According to r2SCAN, SnGe₃ in No. 8 has a density of 5.434 g/cc, an average nearest-neighbor distance of 2.508 Å, a unit-cell edge length a of 13.82 Å, a length of lattice vector b of 4.171 Å, a c of 7.246 Å and an interaxial angle β in the conventional cell of 99.92 degrees.
At the HSE06 level, Mg₅ZnS₂Te₄ in No. 156 (biaxially strained by +2.4% in the (0001) plane) shows a lowest q = 0 optical phonon frequency ν_opt (minus sign if imaginary) of 26.15 cm⁻¹.
According to PBEsol, TiNbGa₂ in No. 123 has a bulk modulus B0 of 147 GPa.
According to MACE-MPA-0 (machine-learned potential), paramontroseite VO₂ (biaxially strained by -1% in the (001) plane) has a lowest q = 0 optical phonon frequency ν_opt (minus sign if imaginary) of 51.19 cm⁻¹.
According to HSE06, ZrSi2-type HfGe₂ (biaxially strained by -4.5% in the (010) plane) has an electronic density of states near the Fermi level (within about 0.2 eV) of 0.256 states/eV per atom, a ΔE vs. the undeformed cell of 67.02 meV per atom and a mean biaxial stress (tension positive) of -14.63 GPa.
According to optB88-vdW, Sc4PAs3 in Cmmm (+3% uniaxial strain along [010]) has a calculated energy band gap of 0.00 eV.
According to HSE06+D3(BJ), HfSn₂Se₆ in No. 148 (uniaxial [11-20] strain of +1.2%) has a mean atomic volume of 24.8 Å³/atom.
At the HSE06 level, MgSbO₃ in No. 148 (cell parameters taken from MgBiO₃) shows a calculated direct gap Eg,dir of 2.810 eV.